(101) surface of α-cristobalite SiO$_2$ with 4.9 Q³ silanols/nm², band of the O-H stretch of OH bonded to Hf and Zr (one mode per cell) at the reacting site after the step Zr-O-H* + HfCl4 → Zr-O-HfCl3* + HCl (earlier: ZrCl4 binds at O-H and loses Cl as HCl, then H2O replaces the grafted group's Cl with OH, releasing HCl (three times)), 1.6 nm² supercell | r²SCAN+rVV10 (remark: the product may have lower forms) | mean bond distance of the stretching bonds: 0.963 Å | Cartesian harmonic force constant k coupling the two atoms along their bond: 49.4 eV/Å²
a 2-atom Fe cluster on bare Si(100), with buckled dimers (p(2×2)), lowest flat-lying form | r²SCAN+rVV10 | shortest Fe-Fe distance in the cluster: 2.37 Å | d$_{min}$ to surface Si: 2.31 Å | Σq_Bader over the cluster atoms: 0.64 e | Σm_Hirshfeld over the cluster atoms (spin only): 6.5 μ_B | E$_{adh}$, frozen free-cluster reference (positive = bound): 5.89 eV
6-cation-layer rutile (P42/mnm) GeO$_2$(110) slab in vacuum, 2×1, no adsorbates, 2 N_O + 1 V_O / 36 Å², dopants in cation layer 2 counted from the surface | one-shot HSE06 on r²SCAN+rVV10 orbitals and geometries (remark: not checked against measurements; the k-mesh can miss a band edge) | ionisation energy I for the face near the dopant sites: 6.85 eV | ionisation energy of the far face: 8.52 eV | electron affinity of the surface near the dopants: 4.99 eV | EA (far face): 6.67 eV | theoretical E$_{gap}$ (counting any surface states): 1.85 eV
wurtzite AlN (space group P6$_3$mc), Hf at the Al position paired with Hf at the Al position (HfAl–HfAl), charge +1, spin 1/2, about Cs symmetry, nucleus: Al with 4 N at 1.88 to 1.89 Å, 3.19 Å from the atom with the most spin, mean of 2 alike | hybrid DFT (HSE06) | aluminum-27 nuclear quadrupole coupling eQV_zz/h: 2.56 MHz | quadrupolar asymmetry parameter η$_Q$: 0.08 | net spin within the atom's Voronoi cell: 0.004 electrons | site-projected net spin of s character (PAW sphere): 0.002 electrons | p-projected spin magnetization within the atom's PAW sphere: 0.002 electrons
bare Pd(111), reaction N2H4 → NH2* + NH2* (dissociative adsorption), 1.05 nm² cell | r²SCAN+rVV10 (remark: not checked against measurements; r2SCAN+rVV10's magnetism here may be an artefact) | adsorption energy prior to reaction, negative for binding: -1.31 eV | reaction energy relative to the separated reactants: -2.12 eV
reactant complex of the gas-phase silylation Cu(P(CH3)3)(acac) + Si2H6 → Cu(P(CH3)3)(SiH3) + SiH3OC(CH3)(CHC(CH3)(O)), singlet; acac: acetylacetonate | ωB97X-D3(BJ) | Cu-O bond length (bond that breaks during the reaction): 2.00 Å | Mayer bond order (MBO) of the Cu–O bond cleaved during the reaction: 0.76 | length of the Si-Si bond cleaved in the reaction: 2.33 Å | MBO(Si–Si), bond broken by the reaction: 0.93 | Cu-Si bond distance (bond that forms during the reaction): 3.08 Å | Mayer bond order of the Cu–Si bond formed in the reaction: 0.06
the gas-phase reaction CoCp(CO) + Si(OH)3(Si(OH)3) → Co(Si(OH)3)2Cp(CO), second reactant: a molecular model of an oxygen vacancy, which is an Si-Si bond; surface modeled: silica | r²SCAN-D4 on a saddle from the learned potential OrbMol-v2 (remark: not checked against measurements; DFT didn't confirm this saddle) | triplet-path energy of transition state 2 of 2 relative to the isolated reactants (electronic, no ZPE): -42.9 kJ mol⁻¹
Al(CH$_3$)$_2$ClI* → Al(CH$_3$)ClI* + CH$_3$* on D0₂₃ ZrAl$_3$(110) (Al-terminated) | r²SCAN+rVV10//rev-vdW-DF2 (remark: the same calculation in rev-vdW-DF2 missed its lab check) | barrier height from the adsorbed reactant to the transition state: 1.11 eV
low-density amorphous InGaZnO$_4$ (mass density 5.24 g/cm³) containing an O_i defect, at a site where it rests at charge 0 as a peroxide ion, with O bonded to Zn at 1.96 Å, Zn at 2.10 Å, In at 2.23 Å, and O bonded to Zn at 2.01 Å, In at 2.32 Å, Fermi level at the conduction band minimum, against ½O2 | HSE06 (relaxed in HSE06) (remark: a learned potential made the glass; not checked against measurements, and a related check on crystals missed; one site in one model; a lower form exists) | E^f (q = -2): -1.35 eV
hydroxylated monoclinic HfO2(-111), with 2.3 terminal OH and 2.3 bridging OH per nm², reaction O-Zr(NMe2)3* + H2O → O-Zr(NMe2)2(OH)* + HNMe2 (co-reactant's ligand exchange; following O-H* + Zr(NMe2)4 → O-Zr(NMe2)3* + HNMe2; the grafted Zr is bonded to two O of the surface), 1.31 nm² cell | RPBE//r²SCAN+rVV10 (remark: not checked against measurements) | adsorption energy prior to reaction, negative for binding: -0.61 eV | E$_{rxn}$ (separated products vs. separated reactants): -0.91 eV | reaction energy excluding product desorption (separated reactants to adsorbed products): -0.52 eV | desorption energy of the volatile product: -0.39 eV
alpha-Al$_2$O$_3$, Y at the Al position paired with a vacancy on the O sublattice (YAl–VO), spin magnetic moments of 1 and 0 μB in charge states -1 and -2, respectively | HISS (remark: the spin is unsure) | total mass-weighted distortion ΔQ (-1/-2): 1.69 amu^½ Å | max. atomic displacement, -1/-2: 0.20 Å
the aqueous cleavage of the Si-C bond of SiF3-CH2OH (a cluster model of a low-k film, as made or after a plasma) by HF, 3 further explicit waters, etchant at 1 mol/L, associative path | ωB97M-V/C-PCM//B3LYP-D4 (remark: this method missed its lab check) | Gibbs free energy of the reactant complex relative to the separated reactants at 25 °C: 27.5 kJ mol⁻¹ | Gibbs free energy of the first transition state (Si-F bond formation and 2 H transfers) relative to the separated reactants at 25 °C: 35.5 kJ mol⁻¹ | G(adduct intermediate) − G(separated reactants) at 25 °C: 7.6 kJ mol⁻¹ | Gibbs energy of the second transition state relative to the separated reactants (Si-O forms, Si-C breaks and 3 H transfers, 25 °C): 126.8 kJ/mol | product-complex free energy at 25 °C, referenced to the free reactants: -106.4 kJ mol⁻¹
N dangling-bond site backed by two Si with H added, close to the Si$_3$N$_4$/polar-GaN interfaces, amorphous Si$_3$N$_4$ on GaN(0001) (Ga face), interface no. 1, 3.3 Å from the interface into the Si$_3$N$_4$ | DFT (r2SCAN) (remark: one site in one model; this method missed its lab check) | bond length N-H (q = 0): 1.012 Å | harmonic N-H stretch wavenumber, charge state 0: 3518 cm^-1 | anharmonic N-H stretch vibration wavenumber, q = 0: 3350 cm^-1 | harmonic N–D stretching frequency, charge state 0: 2571 cm^-1 | anharmonic N-D stretching frequency, charge state 0: 2481 cm^-1
an extra In atom in amorphous W2C, relaxed from the largest voids, mean over sites | DFT (r2SCAN) (remark: a learned potential made the glass) | Bader charge of In at the transition state of the easiest hop: 0.32 e | In Bader volume in the transition state for the lowest-barrier migration hop: 15.8 Å^3 | In magnetic moment at the saddle point of the easiest hop: 0 μ_B | shortest interatomic distance to In at the saddle point of the minimum-barrier jump: 2.32 Å
a-In–Ga–Zn–O with cation ratio In:Ga:Zn = 5:1:6, O atom (bonded to 1 In and 3 Zn; 2.86 Å from the defect) at an O vacancy (charge 0; the missing O was bonded to 2 In and 2 Zn; nearest metals In at 1.7 Å, Zn at 1.7 Å, In at 2.4 Å, Zn at 2.7 Å and Zn at 3.1 Å) | HSE06 on r²SCAN geometries (remark: such values missed their lab check; a learned potential made the glass; the sign means little, as η is near 1) | ¹⁷O C_Q: 3.04 MHz
HfF$_4$ (100) surface, ligand transfer F* + AlCl2(CH3) → Cl* + AlFCl(CH3), which hands Cl to a top Hf atom (originally bonded to 6 F), surface unit cell of 1.52 nm² | transition-state theory on RPBE//r²SCAN+rVV10 (remark: r2SCAN+rVV10 missed its lab check on barriers; the products lie above the transition state; this method's largest rise lies between other states) | log10(k [s⁻¹]) from the initial minimum at 150 °C: 9.4 | log10(k [s⁻¹]) from the initial minimum at 250 °C: 9.9 | log10(k [s⁻¹]) from the initial minimum at 350 °C: 10.2
overall reaction Ti(C$_6$H$_6$)$_2$ (g) + 2SiH$_3$CH$_3$ (g) → TiSi$_2$ (s) + C$_6$H$_6$ (g) + 4C$_2$H$_2$ (g) + 5H$_2$ (g) | rev-vdW-DF2 (remark: this method missed its lab check, putting depositions too far uphill) | reaction energy (electronic): 9.20 eV | free energy change of the reaction at 200 °C, 1 bar of each gas: 3.91 eV | free energy change of the reaction at 300 °C, 1 bar of each gas: 2.97 eV | free energy change of the reaction at 400 °C, 1 bar of each gas: 2.02 eV
a-In–Ga–Zn–O with cation ratio In:Ga:Zn = 2:1:3, O atom (bonded to 2 In and 1 Ga; to 2 In, 1 Ga and 1 Zn without the defect; 2.84 Å from the defect) at an O vacancy (charge +2; the missing O was bonded to 2 In and 2 Zn; nearest metals In at 2.4 Å, In at 2.4 Å, Zn at 2.6 Å, Zn at 3.4 Å and Zn at 3.5 Å) | DFT (r2SCAN) (remark: not checked against measurements; a learned potential made the glass; without the cell's charged background, about 0.2 eV higher per unit of positive charge; with the core hole its sign may differ) | O 1s BE shift (initial state only) vs. mean O BE of the defect-free film: -0.29 eV | initial-state contribution to the O 1s binding energy shift, referenced to the same atom with no defect present: -0.28 eV
CHCHC(CC)CC* on Al/Ru-terminated RuAl(110) | r²SCAN+rVV10//rev-vdW-DF2 (remark: the same calculation in rev-vdW-DF2 missed its lab check; the slab's lower magnetic state isn't used) | formation energy referenced to gas-phase CH$_4$ and H$_2$: 10.27 eV
amorphous Ga2O3, Ga atom (bonded to 4 O; 3.09 Å from the defect) at an O vacancy (charge +2; the missing O was bonded to 3 Ga; nearest metals Ga at 2.3 Å, Ga at 2.3 Å, Ga at 2.5 Å, Ga at 3.1 Å and Ga at 3.1 Å) | LAK on r²SCAN geometries (remark: such values missed their lab check; a learned potential made the glass) | NQCC C_Q for Ga-71: 12.9 MHz
N_O with added H near the a-Al$_2$O$_3$/a-InGa$_3$Zn$_2$O$_8$ interface, a-InGa$_3$Zn$_2$O$_8$ side of interface 1, d = 2.5 Å | hybrid DFT (HSE06) (remark: one site in one model; a metastable level; the glass itself may hold the carrier; the passivant doesn't stay bonded at the defect; includes a wider rearrangement of the stack; this method missed its lab check) | (+1/0) charge transition level above the a-InGa$_3$Zn$_2$O$_8$ VBM: 0.88 eV
amorphous In-Ga-O with In:Ga = 1:1, Ga atom (bonded to 5 O; 3.71 Å from the defect) at an O vacancy (charge +2; the missing O was bonded to 1 In and 2 Ga; nearest metals Ga at 1.9 Å, Ga at 2.1 Å, In at 2.4 Å, In at 3.4 Å and In at 3.6 Å) | LAK on r²SCAN geometries (remark: such values missed their lab check; a learned potential made the glass) | NQCC C_Q for Ga-71: -16.4 MHz
half-monolayer O on Mo(110), (2×1) structure with O in threefold-coordinated hollow sites, one impact of a neutral 25 eV Xe atom, incident along the normal, on a line that passes 0.97 Å from Mo 0.1 Å below the top and 1.70 Å from Mo at the top, slab at 0 K | RPBE molecular dynamics (remark: not checked against measurements; one trajectory, not a mean) | number of slab bonds broken and not re-formed between the remaining atoms after relaxation: 1 | count of newly formed bonds among the remaining slab atoms after relaxation: 1
GaAs (space group F$\bar{4}$3m), Ga-site B at the 30° As-core Shockley partial, Burgers vector 1/6⟨112⟩, line along ⟨110⟩, glide plane (111), core structure: glide set, with its core atoms paired along the line, one defect per 16.0 Å of line | HSE06 on r²SCAN geometries (remark: the same calculation in r2SCAN missed its lab check in Si) | E$_b$ to the dislocation (q = 0, E$_b$ > 0 attractive): 0.33 eV